{"formula": "rhombohedral YOF", "sg": "R-3m", "case": "B on O's site", "xc": "r2SCAN with HSE06 band edges", "remark": "an unsure finite-size correction; the host's gap may be too narrow", "transition level ε(3−/2−) measured from the VBM [eV]": 5.73, "transition level ε(3−/2−) measured down from the CBM [eV]": 0.91}
{"formula": "lone Cu adatom on an Mg-doped Cu(100) surface (1/4 of top-layer sites substituted)", "xc": "transition-state theory on r2SCAN+rVV10", "remark": "not checked against measurements; the adatom is metastable, as it's lower once it enters or rearranges the surface; the added element's arrangement is assumed; the prefactor is assumed, and may be tenfold off", "exchange rate per path with a surface atom at 25 °C [s⁻¹]": 1.6e+06, "exchange rate per path with a surface atom at 100 °C [s⁻¹]": 3.6e+07, "exchange rate per path with a surface atom at 250 °C [s⁻¹]": 1.2e+09, "exchange rate per path with a surface atom at 400 °C [s⁻¹]": 8.7e+09}
{"formula": "O vacancy near the interface of a-SiO2 on ML MoS2", "case": "2.7 Å from interface 1 on the amorphous SiO2 side, site bound to 2 Si, Fermi energy at the valence band edge of the MoS2 monolayer, chemical potential from molecular O2", "xc": "HISS", "remark": "one site in one model; not checked against measurements", "formation energy (q = +1) [eV]": 6.14, "formation energy (q = 0) [eV]": 5.89}
{"formula": "H-passivated Si(001)-(2×1) with −3.0% biaxial in-plane strain", "case": "reaction H* + H* → H2(g) (recombinative desorption) with one atom from each of two neighbouring top atoms that aren't dimerised (SiH-H and SiH-H), surface supercell of 2.22 nm²", "xc": "RPBE//r2SCAN+rVV10", "remark": "not checked against measurements", "ΔE_rxn (separated products) [eV]": -0.18, "reaction energy to the adsorbed products, before desorption [eV]": -0.16, "E_des of the gaseous product [eV]": -0.02}
{"formula": "a-Si:H with 10 at.% H (H12Si108 model)", "case": "one CO molecule, lowest-energy solute site in one amorphous cell, centred 2.21 Å from the nearest atom of the solute-free host, minimum solute–host separation r(C–H) = 2.39 Å", "xc": "r2SCAN+rVV10", "remark": "not checked against measurements; a learned potential made the glass; for the intact gas, which may also react with the glass", "E(host + dissolved gas) − E(host) − E(free gas) [eV]": 0.05, "E_sol(with ZPE) − E_sol(without ZPE) [eV]": 0.04}
{"formula": "interstitial hydrogen impurity at the [1-10]-axis (112) symmetric tilt boundary in θ-CuAl2", "case": "1.21 at/nm² of solute", "xc": "r2SCAN", "remark": "may include another fault beside the boundary; a lower structure may exist", "minimum H-Al distance [angstrom]": 1.67, "solute-induced expansion normal to the boundary (relative to the clean boundary) [angstrom]": 0.04}
{"formula": "V_O defect decorated with H and F in the vicinity of the a-SiO2-on-a-InGaZnO4 interface (structural model 2)", "case": "d_int = 6.6 Å (in a-InGaZnO4, from interface #1)", "xc": "HISS", "remark": "one site in one model; a nearby site is lower; a lower state of another sort isn't counted; a lower structure may be missing; not checked against measurements", "passivation reaction energy, atom exchange with H2 and F2 molecules, negative for an exothermic reaction, with the Fermi level at mid-gap of amorphous InGaZnO4 [eV]": -6.21, "passivation reaction energy (negative if exothermic) from HF (Fermi level at mid-gap of amorphous InGaZnO4) [eV]": -3.17}
{"formula": "initially bare α-quartz SiO2(0001), closed by siloxane bridges, after adsorbing 2.8 HCl per nm²", "case": "reaction HCl(g) → HCl(surface, split or whole), 1.44 nm² cell", "xc": "r2SCAN+rVV10", "remark": "not checked against measurements; a rebuilt layer, which a real surface needn't reach", "mean reaction energy between zero coverage and this coverage [eV]": -0.68, "mean reaction energy between 1.4 nm⁻² and this coverage [eV]": -0.53}
{"formula": "the gas-phase dissociation MoCpCl(CO)3 → MoCpCl(CO)2 + CO", "xc": "PBE0-D3(BJ)//ωB97X-D3(BJ)", "remark": "not checked against measurements; a ground state's spin is unsure", "bond cleavage energy at 0 K [eV]": 1.38}
{"formula": "the gas-phase dissociative ionization e⁻ + ReO3Cl → ReO2Cl + O⁺ + 2 e⁻", "xc": "ωB97M-V//ωB97X-D3(BJ)", "remark": "not checked against measurements", "minimum energy thermochemically required for the reaction at 0 K [eV]": 19.46}
{"formula": "process NH2OH + Zr(OH)3(OZr(OH)3) → Zr(OH)3(ONH2) + Zr(OH)4 in the aqueous phase", "case": "1 M undissociated species in pure water, implicit solvent only", "xc": "DLPNO-CCSD(T)/CBS//B3LYP-D4 plus ωB97M-V/SMD solvation", "remark": "checked against only a few measurements", "free-energy change ΔG from reactants to products at 25 °C [kJ mol⁻¹]": -8.0}
{"formula": "clean Co(0001)", "case": "surface Co atom (bonded to 9 Co, and to Hf of the adsorbate; 0.2 Å below the adsorbate-free surface's top heavy atom) beside intact adsorbed HfCl4, θ = 1.19 nm⁻²", "xc": "r2SCAN+rVV10", "shortest Co–Co bond [angstrom]": 2.28, "largest bond length d(Co–Co) [angstrom]": 2.51, "length of the Co-Hf bond to the adsorbed species [angstrom]": 2.31}
{"formula": "clean W(110)", "case": "O atom (in C8H10O2Ru; bonded to C, and to 2 W of the surface) of reacted tricarbonyl(2,3-dimethylbutadiene)ruthenium (split into C8H10O2Ru (on W) and CO (on W)), θ = 0.88 nm⁻²", "xc": "r2SCAN on r2SCAN+rVV10 geometries", "remark": "other products may be lower", "Q_Bader of O (ground state) [e]": -1.14, "Bader charge of O with the core hole (hole charge included) [e]": -0.76, "change in adsorbate Bader electron population from the ground state to the core-hole state (overestimates electron transfer)": 0.81}
{"formula": "the gas-phase dissociative ionization e⁻ + BEt2Cl → BEt2 + Cl⁺ + 2 e⁻", "xc": "PBE0-D3(BJ)//ωB97X-D3(BJ)", "remark": "not checked against measurements", "minimum energy thermochemically required for the reaction at 0 K [eV]": 18.26}
{"formula": "gaseous BMe2I", "case": "name: iododimethylborane", "xc": "CCSD(T)//ωB97X-D3(BJ)", "VIE [eV]": 9.36, "adiabatic ionization potential [eV]": 9.18}
{"formula": "amorphous In-Ga-Zn oxide (In:Ga:Zn = 10:1:1)", "case": "O atom (bonded to 2 In and 1 Ga at 1.83 to 2.30 Å), defect-free, quenched sample 3", "xc": "HSE06 on r2SCAN geometries", "remark": "such values missed their lab check; a learned potential made the glass", "¹⁷O quadrupole coupling constant (C_Q) [MHz]": 4.77}
{"formula": "the gas-phase dissociative ionization e⁻ + MoCl4(NMe2) → MoCl3(NMe2) + Cl⁺ + 2 e⁻", "xc": "PBE0-D3(BJ)//ωB97X-D3(BJ)", "remark": "not checked against measurements", "minimum energy thermochemically required for the reaction at 0 K [eV]": 15.31}
{"formula": "surface-hydroxylated (0001) α-Al2O3 (areal density of bridging OH = 15.3 nm⁻²)", "case": "surface O atom (bonded to Al, and to Si of the adsorbate; accepting an H bond from O; 0.3 Å above the adsorbate-free surface's top heavy atom) beside the adsorbed product of the step O-H* + SiCl4 → O-SiCl3* + HCl, θ = 0.73 nm⁻²", "xc": "r2SCAN ΔSCF on r2SCAN+rVV10 geometries", "remark": "its lab check passed, but had no case like this; the product may have lower forms", "binding energy Eb of the oxygen 1s level with respect to the vacuum level of the surface without adsorbates (calibrated to one measured line) [eV]": 535.53, "O 1s relative binding energy (substrate line set to zero) [eV]": 1.29, "O 1s XPS shift due to initial-state effects, measured from the substrate's own peak [eV]": 1.13, "core-hole screening contribution to the O 1s BE shift relative to the substrate signal [eV]": 0.16}
{"formula": "F on O's site in amorphous In-Ga-Zn oxide (In:Ga:Zn = 3:2:1)", "case": "at an O site originally bonded to Ga at 1.85 Å, Ga at 1.88 Å, In at 2.20 Å", "xc": "DD-PBE0", "remark": "a learned potential made the glass; not checked against measurements; one site in one model", "transition level ε(1−/1+) measured down from the CBM [eV]": -0.77}
{"formula": "clean TiN(100) surface", "case": "reaction MoO2Cl2 → MoO2Cl2* (between the inhibitors) at a full inhibitor layer of acetylacetone (enol) (bound by Hacac → C5H7O2* + ½ H2; 3.4 per nm²), less one molecule per cell,, 1.78 nm² supercell, gas pressure 10 Pa", "xc": "transition-state theory on optB88-vdW//r2SCAN+rVV10", "remark": "not checked against measurements; from a constrained structure, not a true saddle; the top may be a constrained point on the way into the layer; with estimated vibrations", "log10 of the rate constant of the reverse reaction in s⁻¹ at 400 °C": -8.9, "log10 of the fraction of impinging molecules that react at 400 °C": 0.0}
{"formula": "an isolated pair of neutral Ne and K atoms", "case": "lowest electronic state found, head-on collision, by centre-of-mass energy", "xc": "scalar-relativistic ωB97M-V", "remark": "not checked against measurements", "distance of closest approach r0 at E = 1000 eV [angstrom]": 0.3843, "distance of closest approach r0 at E = 3000 eV [angstrom]": 0.234}
{"formula": "adsorbed ClF3 on clean NiAl(110)", "case": "coverage 1.08 per nm², reacted: split into Cl (on Al and Ni) and 3 × F (on Al), 3 Cl-F bonds opened", "xc": "rev-vdW-DF2", "remark": "the same calculation in r2SCAN+rVV10 missed its lab check", "energy of reactive adsorption from the gas phase, negative for exothermic adsorption [eV]": -10.86}
{"formula": "gas-phase dissociation BCl2(NMe3) → BCl2 + NMe3", "xc": "ωB97M-V//ωB97X-D3(BJ)", "remark": "not checked against measurements", "bond cleavage energy at 0 K [eV]": 1.43}
{"formula": "TaSi2", "sg": "P6_222", "case": "Ag on the Si site", "xc": "RPBE on r2SCAN geometries", "remark": "not checked against measurements", "dissolution energy of Ag with elemental bulk Ag and Si as reference states [eV]": 1.87}
{"formula": "gaseous V(vinyl)4", "xc": "ωB97M-V//PBE0-D3(BJ)", "spin multiplicity of the ground state": 2}
{"formula": "a parallel bilayer of BN in Ab Bc stacking", "case": "sites lettered from the bottom, anions in capitals, in an applied vertical field D/ε0, positive upward, atoms held fixed, steps are vacuum above minus below, without the applied field's own drop", "xc": "r2SCAN+rVV10", "remark": "not checked against measurements", "Δφ (D/ε0 = -2 V/nm) [mV]": -709.3, "Δφ (D/ε0 = -1 V/nm) [mV]": -297.1, "Δφ (D/ε0 = -0.4 V/nm) [mV]": -49.9, "Δφ (D/ε0 = 0 V/nm) [mV]": 115.1, "Δφ (D/ε0 = 0.4 V/nm) [mV]": 280.0, "Δφ (D/ε0 = 1 V/nm) [mV]": 527.5}
{"formula": "pair of neutral Ar and Ni atoms in vacuum", "case": "in the lowest electronic state located", "xc": "scalar-relativistic r2SCAN", "HOMO energy at 1.1 Å [eV]": -6.44, "HOMO energy at 1.2 Å [eV]": -5.90, "HOMO energy at 1.3 Å [eV]": -5.43, "HOMO energy at 1.4 Å [eV]": -4.88, "HOMO energy at 1.5 Å [eV]": -4.27, "HOMO energy at 1.6 Å [eV]": -3.83}
{"formula": "C2H4* → 2 CH2* on Al/Sc-terminated Al3Sc(111)", "xc": "harmonic transition-state theory on RPBE//rev-vdW-DF2", "log10 of the forward rate constant in s⁻¹ at 200 °C": -0.3, "log10 of the forward rate constant in s⁻¹ at 300 °C": 2.2, "log10 of the forward rate constant in s⁻¹ at 400 °C": 4.0, "log10 of the reverse rate constant in s⁻¹ at 300 °C, per site at unit coverages": -2.3, "log10 of the reactive sticking coefficient at 300 °C": -12.5}
{"formula": "amorphous InGaZnO4", "case": "O atom (bonded to 4 Zn; 2.83 Å from the defect) at interstitial H (charge -1; as H on metal; nearest metals Zn at 1.7 Å, Zn at 1.7 Å, Zn at 2.6 Å, Zn at 2.8 Å and Zn at 3.3 Å)", "xc": "r2SCAN", "remark": "not checked against measurements; a learned potential made the glass; usually not the lowest form at this charge; includes a lasting rearrangement of the glass; without the cell's charged background, about 0.2 eV higher per unit of positive charge; with the core hole its sign may differ", "initial-state O 1s core-level binding energy shift relative to the O average in the defect-free film [eV]": 0.33, "initial-state oxygen 1s core-electron binding energy minus that of the same atom without the defect [eV]": 0.14}
{"formula": "the reaction BHOC(CH3)(CHC(CH3)(O))* → acac* + BH* on Rh(211)", "case": "acac: acetylacetonate", "xc": "rev-vdW-DF2", "remark": "this method missed its lab check; a bond is so stretched that an adsorbate may be little more than its pieces; further bonds break past the saddle", "energy barrier for the surface reaction from the adsorbed initial state [eV]": 0.51}
{"formula": "hydrogenated amorphous silicon carbide (SiC:H) with 42% H (modelled as Si40C44H60)", "case": "reaction Si-H + H2 → Si-H + H2 of one molecule with one Si-H bond, at one 1.48 Å bond picked as typical, with the attacked Si bonded to H at 1.48, C at 1.84, C at 1.88 and C at 1.95 Å, and the leaving H to 1 Si", "xc": "r2SCAN+rVV10", "remark": "this method missed its lab check on reaction energies; the glass is a bond-switching model; an exchange, so it measures only a rearrangement of the glass", "E_products − E_reactants (free molecule and empty glass as reactants, byproduct removed to the gas phase) [eV]": 0.00}
{"formula": "HfSiO4", "sg": "I4_1/amd", "case": "oxygen divacancy, charge -3, spin 1/2, about C1 symmetry, nucleus: O with 1 Si at 1.62 Å and 2 Hf at 2.17 to 2.36 Å, 3.7 Å from the atom with the most spin", "xc": "r2SCAN on HSE06 geometries", "N↑ − N↓ in the atom's Voronoi cell [electrons]": 0.029}